DFT results

We ran LDA on the neutral magnesium vacancy (site 2 of 3) in rhombohedral Zn₂CdMg₃S₆ (space group R3m) (pure-element reservoirs, 48-atom supercell) (remark: doubtful: it includes the strain energy of another functional's geometry) and found that its formation energy E_f is 6.11 eV.
When neutral antisite phosphorus on the nitrogen sublattice (site 2 of 2) in triclinic In₆N₂PAs₃ (space group P1) (pure-element reservoirs, 24-atom supercell) is calculated with MACE-MPA-0 (machine-learned potential), the formation energy E_f is -0.98 eV.
When neutral antisite iron on the platinum sublattice in monoclinic Ni₂PtFe₃Mn₂ (space group Pm) (pure-element reservoirs, 32-atom supercell) is calculated with r2SCAN+rVV10 (remark: doubtful: it includes the strain energy of another functional's geometry), the formation energy E_f is 1.29 eV.
We ran HSE06 on a neutral Ca vacancy in Ca2ZnGa4Al3 (space group P-4m2) (30-atom cell, from the pure elements) (remark: doubtful: it includes the strain energy of another functional's geometry) and found that its formation energy E_f is 2.50 eV.
We ran r2SCAN on the neutral zinc vacancy (site 3 of 3) in orthorhombic GaZn₅Mn₂ (space group Pbam) (pure-element reservoirs, 32-atom supercell) and found that its formation energy E_f is 1.13 eV.
When a neutral hydrogen interstitial defect in monoclinic Ba₆S₅Te (space group C2/m) (pure-element reservoirs, 36-atom supercell) is calculated with PBEsol, the formation energy E_f is 1.41 eV.
We ran r2SCAN on the neutral aluminum vacancy (site 1 of 2) in triclinic Al₄Ru₅Ta (space group P1̄) (pure-element reservoirs, 30-atom supercell) and found that its formation energy E_f is 4.98 eV.
We ran r2SCAN on a neutral Na vacancy in NaN3 (space group R-3m) (32-atom cell, N-rich) and found that its formation energy E_f is 3.79 eV.
When a neutral Bi vacancy (site 2 of 2) in TiBi2FeO6 (space group R3) (30-atom cell, from the pure elements) is calculated with r2SCAN, the formation energy E_f is -0.09 eV.
We ran HSE06 on the neutral oxygen vacancy (3-fold site) in orthorhombic indium orthoarsenate (space group Cmcm) (pure-element reservoirs, 36-atom supercell) and found that its formation energy E_f is 3.11 eV.
We ran LDA on neutral antisite rubidium on the potassium sublattice in cubic BiK₂Rb (space group Fm3̄m) (pure-element reservoirs, 32-atom supercell) (remark: doubtful: it includes the strain energy of another functional's geometry) and found that its formation energy E_f is 0.04 eV.
We ran optB86b-vdW on the neutral tellurium vacancy in trigonal PtZrS₃Te (space group P3m1) (pure-element reservoirs, 24-atom supercell) (remark: doubtful: it includes the strain energy of another functional's geometry) and found that its formation energy E_f is 1.70 eV.
We ran PBEsol on the neutral gallium vacancy (5-fold site) in tetragonal Ga₃BaSi (space group I4mm) (pure-element reservoirs, 45-atom supercell) and found that its formation energy E_f is 1.29 eV.
When the neutral sulfur vacancy (site 3 of 6) in rhombohedral Zn₂Cd₅S₆Se (space group R3m) (pure-element reservoirs, 42-atom supercell) is calculated with r2SCAN, the formation energy E_f is 2.95 eV.
When a neutral Ni vacancy (7-fold site) in HfNiSi (space group R-3m) (36-atom cell, from the pure elements) is calculated with r2SCAN+rVV10 (remark: doubtful: it includes the strain energy of another functional's geometry), the formation energy E_f is 1.61 eV.
We ran PET-OMAD-S (machine-learned potential) on a neutral Hf-on-Te antisite (site 5 of 5) in a sheet of HfTe5 (30-atom cell, Hf-rich) (remark: doubtful: a label or description may not fit the structure that was computed) and found that its formation energy E_f is -0.40 eV.